Simulation summary

Ca₄SiN₄ in P1̄, neutral missing N atom, under nitrogen-rich conditions by r2SCAN -> E_f 3.67 eV